In the lab, TiO2 (phase not stated) shows a cohesive energy of 1913 kJ/mol, or 6.609 eV per atom (enthalpy of atomisation at 298.15 K). In the lab, TiO2 (rutile, P42/mnm) shows a density of 4.24 g/cm³ (specific gravity). When fluorite titanium dioxide is calculated with r2SCAN, the density is 4.82 g/cm³, the energy above competing phases is 284 meV/atom and the cohesive energy is 6.50 eV/atom.

When Ge2Bi2Po3Te2 in P-3m1 is calculated with r²SCAN+D4, the density is 8.16 g/cm³ and the energy above competing phases is 76 meV/atom.

When Cu2SiO3 in Pmmn is calculated with r2SCAN, the density is 5.37 g/cm³, the energy above competing phases is 265 meV/atom, the cohesive energy is 5.00 eV/atom and the states at Fermi level is 0.12 per eV per atom.

In experiments on ZrB2 (P6/mmm), the density is 6.17 g/cm³ (298 K) and the cohesive energy is 484.15 kcal/mol (derived from the formation enthalpy). When AlB2-type zirconium diboride is calculated with r2SCAN, the density is 6.07 g/cm³, the energy above competing phases is -279 meV/atom, the cohesive energy is 7.09 eV/atom and the states at Fermi level is 0.09 per eV per atom.

We ran r²SCAN+rVV10 on ThB2C in Cmmm and found that its density is 8.78 g/cm³, its energy above competing phases is 77 meV/atom, its cohesive energy is 7.16 eV/atom and its states at Fermi level is 0.26 per eV per atom.

When ordered ZnSb1.5As0.5 in P2_1/c is calculated with r2SCAN, the density is 5.48 g/cm³, the energy above competing phases is 12 meV/atom and the cohesive energy is 2.36 eV/atom.

When Na2LiMgB6C6 in R3 is calculated with r2SCAN, the density is 2.32 g/cm³, the energy above competing phases is 53 meV/atom, the cohesive energy is 5.70 eV/atom and the states at Fermi level is 0.18 per eV per atom.

Measurements on LaGaO3 (perovskite, Pnma) find a density of 7.208 g/cm³ (from unit-cell volume). We ran r2SCAN on rhombohedral lanthanum gallate and found that its density is 7.23 g/cm³, its energy above competing phases is -15 meV/atom and its cohesive energy is 6.02 eV/atom.

We ran r²SCAN+U on CsAlO2 in Cmce and found that its density is 4.29 g/cm³.

When Au3AsS3 in P-43m is calculated with r²SCAN+rVV10, the density is 5.84 g/cm³, the energy above competing phases is 81 meV/atom and the cohesive energy is 3.42 eV/atom.

When Cu2Pt3O8 in C2/m is calculated with r²SCAN+U, the density is 9.43 g/cm³ and the energy above competing phases is 79 meV/atom.

We ran r2SCAN on YSc2Zr2N5 in R-3m and found that its density is 5.85 g/cm³, its energy above competing phases is 22 meV/atom and its states at Fermi level is 0.20 per eV per atom.

When Cs2Sb2(O2)F10 in P2/m is calculated with r²SCAN+rVV10, the density is 4.24 g/cm³, the energy above competing phases is 98 meV/atom and the cohesive energy is 3.85 eV/atom.

In experiments on HgSe (F-43m), the density is 8.25 g/cm³ (sphalerite) and the cohesive energy is 1.82 eV per atom (298 K). We ran r2SCAN on zinc blende mercury selenide and found that its density is 7.86 g/cm³, its cohesive energy is 1.75 eV/atom and its states at Fermi level is 0.008 per eV per atom.

When Nb3O5F4 in P1 is calculated with r²SCAN+rVV10, the density is 3.94 g/cm³, the energy above competing phases is 15 meV/atom, the cohesive energy is 6.30 eV/atom and the states at Fermi level is 0.29 per eV per atom.

When TlYS2 in P-3m1 is calculated with r2SCAN, the density is 5.58 g/cm³ and the cohesive energy is 4.72 eV/atom.

We ran r2SCAN on Ti3TaFe8AlSi3 in Pm-3m and found that its density is 7.88 g/cm³, its energy above competing phases is 32 meV/atom and its cohesive energy is 5.24 eV/atom.

When MnFeSi4 in Cmce is calculated with r2SCAN, the density is 4.91 g/cm³, the energy above competing phases is 22 meV/atom and the cohesive energy is 4.67 eV/atom.

We ran r2SCAN on Li3Cu2O4 in C2/m and found that its density is 4.05 g/cm³, its energy above competing phases is 6 meV/atom and its cohesive energy is 4.08 eV/atom.

We ran r²SCAN+rVV10 on C22H3 in P-1 and found that its density is 2.17 g/cm³ and its energy above competing phases is 38 meV/atom.

When Fe3WO6 in P1 is calculated with r²SCAN+U, the density is 6.70 g/cm³ and the energy above competing phases is 36 meV/atom.

We ran r²SCAN+rVV10 on Na4SnP6O18 in P1 and found that its density is 2.88 g/cm³ and its cohesive energy is 5.10 eV/atom.

When TlBiTiSnO6 in F-43m is calculated with r2SCAN, the density is 8.77 g/cm³ and the cohesive energy is 4.72 eV/atom.

In experiments on HgPo (halite type, Fm-3m), the density is 11.1 g/cm³. We ran r²SCAN+rVV10 on HgPo in Pnnm and found that its density is 9.57 g/cm³, its cohesive energy is 1.63 eV/atom and its states at Fermi level is 0.018 per eV per atom.

We ran r2SCAN on AlNbO3 in P-1 and found that its density is 5.16 g/cm³, its energy above competing phases is 148 meV/atom and its cohesive energy is 6.51 eV/atom.

We ran r2SCAN on CaIn2O4 (calcium indate) in Fd-3m and found that its density is 5.55 g/cm³, its energy above competing phases is 16 meV/atom and its cohesive energy is 4.85 eV/atom.

We ran r2SCAN on wurtz-stannite Cu2CdSiSe4 and found that its density is 5.40 g/cm³, its energy above competing phases is -2 meV/atom and its cohesive energy is 3.43 eV/atom.

We ran r²SCAN+rVV10 on KSn2N2 in R-3m and found that its density is 5.90 g/cm³, its cohesive energy is 3.57 eV/atom and its states at Fermi level is 0.145 per eV per atom.

Measurements on La2W3O12 (C2/c) find a density of 6570 kg/m³. When La2W3O12 (lanthanum(III) tungstate) in C2/c is calculated with r2SCAN, the density is 6.56 g/cm³, the energy above competing phases is -1 meV/atom and the cohesive energy is 6.74 eV/atom.

When Ca4BiO4 in I4/mmm is calculated with rev-vdW-DF2, the density is 4.95 g/cm³, the energy above competing phases is 137 meV/atom and the states at Fermi level is 0.14 per eV per atom.

In experiments on SiC (F-43m), the density is 3.2 g/cm³ (cubic, 298 K) and the cohesive energy is 1185 kJ/mol (zinc blende). We ran r2SCAN on 3C-SiC in F-43m and found that its density is 3.22 g/cm³, its energy above competing phases is -299 meV/atom and its cohesive energy is 6.44 eV/atom.

We ran r²SCAN+U on Li4MoO5 in C2/c and found that its density is 3.91 g/cm³ and its energy above competing phases is 27 meV/atom.